According to r2SCAN, N on an O site at the (101) twin boundary of monoclinic HfO₂ (substituting for O 3.7 Å from the boundary plane, charge state -1, 1 solute per 0.82 nm²) (remark: not checked against measurements; no finite-size charge correction) has a segregation energy from a substitutional site in bulk HfO2 (negative if bound) of -0.05 eV.